| Compound | Space group | System | Theory | Remark | Result |
|---|---|---|---|---|---|
| SnGeSiN₄ (010) surface | P2₁/m | 4.7 Å thick film | LDA | - | VBM depth below vacuum 6.03 eV |
| ZrTiO4 | P21 | (001) surface, 5.1 Å film | r2SCAN | - | electron affinity (EA) 1.57 eV |
| SrPd₂Ge₂ | I4/mmm | substitutional Au on the Pd site (Au_Pd), sublattice concentration 1/10 | PET-OMat-S (machine-learned potential) | - | substitution energy E_sub 0.55 eV |
| Ti₃SnO₈ | P3m1 | - | PBEsol | - | highest Γ-point phonon frequency of the simulation cell 996.8 cm⁻¹ |
| KNa₂TaNb₂O₉ | Pm | - | r2SCAN | - | formation energy per atom -2.83 eV atom⁻¹ |
| ScRu | R-3m | - | PBE | - | bulk resistivity × MFP, c direction 6.331 10⁻¹⁶ Ω m² |
| potassium tetrafluoroaurate | I4/mcm | substitutional O on the F site (O_F), sublattice concentration 1/16 | revPBE | doubtful: it includes the strain energy of another functional's geometry | substitution energy E_sub 2.85 eV |
| Ni₆CuIn₅ | Pmm2 | - | r2SCAN | doubtful: it includes the strain energy of another functional's geometry | formation energy per atom -0.14 eV atom⁻¹ |
| collapsed tetragonal Ca122 (101) surface | - | 7.3 Å thick film | PBEsol | doubtful | mean nearest-neighbour distance 2.395 Å; film thickness t from the outermost nuclear positions 6.457 Å; minimum interatomic distance 2.225 Å |
| ZrWSi | P31m | neutral antisite Zr on the W sublattice (Zr_W), 27 atoms per supercell, pure elements as reference | PBEsol | - | formation energy E_f -0.19 eV |
| FeCu₄Al₅ | P4/mmm | - | PBE | - | electronic density of states near the Fermi level (within about 0.4 eV) 0.315 states/eV per atom |
| TiMoAl6 | C2/m | neutral N interstitial, 24-atom cell, from the pure elements | MACE-MPA-0 (machine-learned potential) | - | formation energy E_f -0.94 eV |